Calculated properties

Compound; Symmetry; System; Functional; Volume [Å³ per atom]
half-Heusler BiNiY; -; at 2 GPa; LDA; 20.6
GeSi8C; R3m, rhombohedral; -; GGA-PBEsol; 18.3
Ag2NaCsSe2; P-3m1, trigonal; -; HSE06; 27.2
Ga6InAs5Sb2; Imm2, orthorhombic; biaxially strained by +1% in the (001) plane; GGA-PBEsol; 25.3